DFT results

With r2SCAN on HSE06 geometries, we obtain for a complex of scandium replacing aluminum and zirconium replacing aluminum (Sc_Al–Zr_Al) in w-AlN (charge -1, spin 1, about Cs symmetry, nucleus: Al with 4 N at 1.83 to 1.90 Å, 3.24 Å from the atom with the most spin, mean of 2 alike) (remark: the sign means little, as η is near 1) a ²⁷Al quadrupolar coupling constant of -2.93 MHz.